DFT results

DFT (r2SCAN) gives Ag in the Σ = 5 (210) symmetric tilt boundary of fcc Rh, tilt axis [001] (substituted for Rh, areal solute concentration 6.19 atoms/nm²) a shortest Ag-Rh distance of 2.81 Å, a Bader charge of the Ag solute of 0.07 e and an expansion normal to the boundary, relative to the clean one of 0.18 Å. detailed balance with unit sticking on r2SCAN+rVV10//rev-vdW-DF2 gives MoOI3 on Mo(110) (remark: the same calculation in rev-vdW-DF2 missed its lab check on binding energies; some starts fell apart, so it may be short-lived) a log10 of the desorption rate constant in s⁻¹ (200 °C) of -60.1, a log10 of the desorption rate constant in s⁻¹ (300 °C) of -46.3 and a log10 of the desorption rate constant in s⁻¹ (400 °C) of -36.6.